At the GGA-PBEsol level, the band of the O-H stretch of OH bonded to Si (one mode per cell) at the reacting site before the step O-H* + O-MoCl4* → (O)2MoCl3* + HCl (earlier: MoCl5 binds at O-H and loses Cl as HCl) on amorphous SiO2 with 4.1 OH/nm² (1.5 nm² supercell) (remark: not checked against measurements; one small patch, and a learned potential made the glass) shows an absolute IR intensity A per cell (E-field perpendicular to the surface) of 60 km/mol.
According to GGA-PBEsol, the band of the symmetric C-H stretch of CH3 bonded to N (2 modes per cell) at the reacting site after the step O-H* + SiMe2(NMe2)2 → O-SiMe2(NMe2)* + HNMe2 on hydroxylated α-Al2O3(0001) surface with 15.3 bridging OH groups per nm² (1.4 nm² supercell) (remark: not checked against measurements; the product may have lower forms) has an absolute IR intensity A per cell (E-field perpendicular to the surface) of 390 km/mol.
At the GGA-PBEsol level, the band of the Mo-Cl stretch of Cl bonded to Mo (mixed with the skeletal bend at Mo bonded to Cl and three O; one mode per cell) at the reacting site after the step O-H* + MoO2Cl2 → O-MoO2Cl* + HCl on Si(100)-(2×1) surface made up of H–Si–Si–OH dimers with all OH groups on one side of the row (1.2 nm² supercell) (remark: not checked against measurements; the product may have lower forms; rough, from few k-points) shows an IIR per cell (in-plane, x + y) of 69 km/mol.
According to GGA-PBEsol, the band of the torsion of OH bonded to Si (mixed with the bend of NH bonded to two Si; 3 modes per cell) on β-phase Si3N4 (0001) surface with areal densities of 6.0 OH/nm² and 6.0 NH/nm² (1.5 nm² supercell) (remark: not checked against measurements; less sure, as it couples to atoms that were held) has an absolute IR intensity A per cell (E-field perpendicular to the surface) of 22 km/mol.
At the rev-vdW-DF2 level, the band of the Si-H stretch of SiH bonded to two Ge and Si (one mode per cell) at the reacting site after the step Si2H6(g) → Si2H5* + H* (at the two atoms of one dimer (bare Si and bare Si)) on clean Si0.25Ge0.75(001)-2×1 (2.5 nm² supercell) (remark: not checked against measurements; the product may have lower forms) shows an absolute IR intensity A per cell (E-field perpendicular to the surface) of 11 km/mol.
At the GGA-PBEsol level, the band of the torsion of CH3 bonded to C (mixed with the skeletal bend at N bonded to two C and Hf; 2 modes per cell) at the reacting site after the step O-H* + Hf(NEtMe)4 → O-Hf(NEtMe)3* + HNEtMe on Ge(100)-(2×1), with one OH and one H on each dimer, and every OH on the same side of the row (1.3 nm² cell) (remark: not checked against measurements; the product may have lower forms) shows an absolute IR intensity A per cell (E-field perpendicular to the surface) of 9.1 km/mol.
According to GGA-PBEsol, the band of the bend of OH bonded to Si (mixed with the rock of NH2 bonded to Si; the 3rd highest in wavenumber of 3 such; one mode per cell) on amorphous Si2N2O with 1.7 NH2, 3.4 OH and 3.4 NH per nm² (1.2 nm² cell) (remark: not checked against measurements; one small patch, and a learned potential made the glass; rough, from few k-points) has an IIR per cell (in-plane, x + y) of 160 km/mol.
According to GGA-PBEsol, the band of the wag of NH2 bonded to Al (one mode per cell) at the reacting site after the step N-H* + Hf(NMe2)4 → N-Hf(NMe2)3* + HNMe2 on AlN(10-10) with NH2 and H coadsorbed one per site on all first-layer Al and N atoms respectively (0.9 nm² supercell) (remark: not checked against measurements; the product may have lower forms; less sure, as it couples to atoms that were held) has an absolute IR intensity A per cell (E-field perpendicular to the surface) of 1.2 km/mol.
According to rev-vdW-DF2, the band of the twist of CH2 bonded to C and S (mixed with the rock of CH3 bonded to C; the lower in wavenumber of 2 such; one mode per cell) at the reacting site after the step EtSH → SEt* + H* (EtSH dissociates at a bond to H) on bare Co(0001) (0.8 nm² cell) (remark: not checked against measurements; the product may have lower forms) has an absolute IR intensity A per cell (E-field perpendicular to the surface) of 0.1 km/mol.
According to GGA-PBEsol, the band of the bend of OH bonded to Hf and Zn (the higher in wavenumber of 2 such; one mode per cell) at the reacting site after the step O-H* + ZnEt2 → O-ZnEt* + C2H6 on hydroxyl-terminated monoclinic HfO2(-111) with 2.3 terminal and 2.3 bridged OH per nm² (1.3 nm² supercell) (remark: not checked against measurements; the product may have lower forms) has an absolute IR intensity A per cell (E-field perpendicular to the surface) of 43 km/mol.
At the r²SCAN+rVV10 level, the band of the skeletal bend at CH bonded to two C (mixed with the skeletal bend at CH bonded to two C and Cu; skeletal bend at C bonded to two C and N; the 5th highest in wavenumber of 5 such; one mode per cell) at the reacting site after the step aniline → NHPh* + H* (aniline dissociates at a bond to H) on bare Cu(111) (0.9 nm² cell) (remark: not checked against measurements; the product may have lower forms) shows an absolute IR intensity A per cell (E-field perpendicular to the surface) of 0.1 km/mol.
At the r²SCAN+rVV10 level, the band of the in-plane vibration of H bonded to three Ru (the higher in wavenumber of 2 such; 6 modes per cell) on Ru(0001), with a full layer of H in fcc hollows (1.0 nm² supercell) (remark: not checked against measurements) shows an absolute IR intensity A per cell (E-field perpendicular to the surface) of 0.0 km/mol.
According to GGA-PBEsol, the band of the Ga-N stretch of NH3 bonded to Ga (3 modes per cell) on GaN(0001), with NH2 on three in four of the top Ga atoms and NH3 on the rest (1.0 nm² cell) (remark: not checked against measurements; the slab has an unscreened polarization field; rough, from few k-points) has an IIR per cell (in-plane, x + y) of 130 km/mol.
At the r²SCAN+rVV10 level, the band of the bend of OH bonded to Ga (the 2nd highest in wavenumber of 4 such; 2 modes per cell) on hydroxylated β-Ga2O3(010) (5.8 terminal OH/nm², 5.8 bridging OH/nm²) (1.4 nm² supercell) (remark: not checked against measurements; noisy force constants) shows an absolute IR intensity A per cell (E-field perpendicular to the surface) of 47 km/mol.
According to r²SCAN+rVV10, the band of the antisymmetric deformation of CH3 bonded to Si (6 modes per cell) at the reacting site after the step O-H* + SiMe3(NMe2) → O-SiMe3* + HNMe2 on hydroxylated monoclinic ZrO2(-111) slab carrying 4.5 bridging OH groups per square nanometer (1.3 nm² supercell) (remark: not checked against measurements; the product may have lower forms) has an absolute IR intensity A per cell (E-field perpendicular to the surface) of 6.2 km/mol.
According to GGA-PBEsol, the band of the Ge-H stretch of GeH3 bonded to Si (one mode per cell) at the reacting site after the step GeH4(g) → GeH3* + H* (at the two atoms of one dimer (bare Si and bare Si)) on clean Si0.75Ge0.25(001)-2×1 (2.4 nm² supercell) (remark: not checked against measurements; the product may have lower forms) has an absolute IR intensity A per cell (E-field perpendicular to the surface) of 18 km/mol.